1. CaSnS2 (P4/nmm, #129), Pb replacing Sn (Pb(Sn)), 1 in 8: HSE06 substitution energy E_sub -0.4 eV